Computed values

1. SiO2, recoiling Si atom, α-quartz structure, bonded to 4 O, 180-atom cell at 0 K, kicked about 3° off the line of one of its bonds, towards that neighbour, 3° from pointing at a bonded neighbour, 109° from the c axis, on a line that passes 0.1 Å from the O atom 1.6 Å ahead, one trajectory after a recoil of 29.7 eV: r2SCAN molecular dynamics number of oxygen vacancies remaining 1, number of silicon vacancies remaining 0.00, final count of defect atoms (interstitials + shifted atoms + antisites) 4, like-atom replacement count 0.00, final distance of the primary recoil atom from its original lattice site 1.0 angstrom